neodymium dititanate pyrochlore by r2SCAN meta-GGA -> bulk modulus B<sub>0</sub> 198 GPa
monoclinic BeSi<sub>34</sub>B<sub>2</sub>C<sub>36</sub> [No. 8] by DD-r2SCANH -> calculated band gap E<sub>g</sub> 3.10 eV
tetragonal MgBeTe<sub>2</sub> [No. 122], neutral V<sub>Be</sub>, Be-rich by r2SCAN meta-GGA -> defect formation enthalpy ΔH<sub>f</sub> 2.77 eV
trigonal CaAl<sub>12</sub>Si<sub>4</sub>O<sub>27</sub> [No. 147] by r2SCAN+rVV10 -> average volume per atom 8.8 Å³ per atom